crystal; space group; case; functional; remark; result
Mo3RuCo2Si3; P3m1; point defect Ga_Si (next to 3 Co, 3 Mo, 1 Ru and 3 Si), 1/12 substitution; mBEEF; -; DOS near EF (about ±0.4 eV) 0.545 states/eV per atom
MgAgCuIn; F-43m; -; LDA; -; DOS near EF (about ±0.4 eV) 0.248 states/eV per atom
WPt6Ag; P4/mmm; point defect V_W (q = 0), 32 atoms/cell; optB88-vdW; -; DOS near EF (about ±0.4 eV) 0.827 states/eV per atom
Ti2TaMn; P4/mmm; point defect Mo_Ti, 1/16 substitution; BEEF-vdW; -; DOS near EF (about ±0.4 eV) 1.055 states/eV per atom
Ta2NbW5; P2/m; -; r2SCAN; -; DOS near EF (about ±0.4 eV) 0.562 states/eV per atom
Zr4Pt4SnGeSi2; Pm; -; r2SCAN; -; direction-averaged hole mass mh (harmonic mean) 0.463 mₑ
Ti5Ge; Cmmm; (010) surface, 12.7 Å film; r2SCAN+SOC; -; DOS near EF (about ±0.2 eV) 1.473 states/eV per atom
Pt3Sn2; Cmcm; point defect Cd_Sn (7-fold site), 1/12 substitution; r2SCAN; -; substitution energy 0.97 eV
TiFe2Rh; -; (110)-oriented film, thickness of about 8 Å, with substitution of the outermost Fe by Co; r2SCAN; doubtful; WF 4.36 eV
MgHgS2; -; (010) film, about 9 Å thick (on the ordered crystal's own axes), with Pb for the outermost Hg; HISS+SOC; -; ionization potential (IP) 7.11 eV
L12 VPd3; -; point defect Ce_V, 1/8 substitution; r2SCAN; -; "DOS near EF (about ±0.4 eV) 0.936 states/eV per atom; spin polarization near the Fermi level 47.81 %; net spin magnetization integrated over the cell 11.01 μ_B; maximum local spin moment 1.792 μ_B"
ZrCu2In; Fm-3m; (110) facet, 6.7 Å slab; vdW-DF-cx; doubtful: it includes the strain energy of another functional's geometry; specific surface energy 1.95 J/m²
Ti2CSb; R-3m; (11-20) facet, 4.8 Å slab; r2SCAN; -; DOS near EF (about ±0.2 eV) 0.735 states/eV per atom
Fe2NiSn3; Cmmm; -; PBEsol; -; "a-axis length 5.152 Å; lattice parameter b 9.181 Å; lattice parameter c 4.291 Å; crystallographic density Dx 8.616 g cm⁻³; average nearest-neighbor distance ⟨dNN⟩ 2.590 Å; avg. distance from Ni to its 10 NNs 2.621 Å"
ordered In0.4Al0.6As; Cm; (010) facet, 6.2 Å slab; HISS; -; ionization potential (IP) 5.88 eV
Ir3RhAl4; I4/mmm; point defect Ge_Al, 1/16 substitution; PBEsol; -; substitution energy 2.17 eV
Cu5In; P-62m; (10-10) facet, 7.9 Å slab; LDA; -; WF 4.67 eV
SrGe2O5; P-1; -; WC; -; theoretical Eg 2.44 eV
pyrochlore Mn2Sb2O7; -; point defect S_O (4-fold site), 1/28 substitution; r2SCAN; not the ground state; "net spin magnetization integrated over the cell 39.98 μ_B; maximum local spin moment 4.437 μ_B"
Sc5Sn2Sb; I4/mcm; point defect V_Sc (q = 0) (11-fold site), 32-atom cell, chemical potentials of the pure elements; r2SCAN+SOC; doubtful: it includes the strain energy of another functional's geometry; energy of formation 1.52 eV
ordered Cd0.4Zn0.6S; Cm; (010) facet, 3.9 Å slab; r2SCAN; -; specific surface energy 0.40 J/m²
Pt3In2; P63/mmc; -; r2SCAN; doubtful; DOS near EF (about ±0.4 eV) 0.207 states/eV per atom
SnGe4Si9; R3m; point defect V_Si (q = 0) (site 3 of 9), 42-atom cell, chemical potentials of the pure elements; PET-OMat-S (machine-learned potential); -; energy of formation 3.47 eV
ordered GaP0.5Sb0.5; Pmn21; -; r2SCAN; -; formation energy from the elements -0.29 eV/atom
Li4IrO5; I4/m; -; r2SCAN; -; DOS near EF (about ±0.4 eV) 0.474 states/eV per atom
ZrS2; P63mc; point defect Hf_Zr, 1/8 substitution; rVV10; -; substitution energy 0.03 eV
Mg5ZnO6; P-4m2; (110) facet, 11.9 Å slab; HSE06; -; specific surface energy 1.05 J/m²
Ba2P7I; P21/m; point defect Se_P (site 5 of 5), 1/28 substitution; HSE06; -; "a-axis length 6.388 Å; lattice parameter b 7.013 Å; lattice parameter c 12.22 Å; average bond length at the dopant site (3 nearest neighbors) 2.637 Å; volumetric strain based on volume per atom 0.372 %"
Ni2Sn3; P63/mmc; (0001) surface, 6.2 Å film; r2SCAN; -; specific surface energy 0.86 J/m²
ordered InSe0.75S0.25; Pm; 2D sheet, 2 ML; HSE12; doubtful; E_vac − E_CBM 4.15 eV
LaRhGe; C2/m; (001) facet, 15.6 Å slab; HSE06; doubtful: it includes the strain energy of another functional's geometry; specific surface energy 0.85 J/m²
CaY2HfAs4; P2/m; -; AM05; -; DOS near EF (about ±0.4 eV) 0.175 states/eV per atom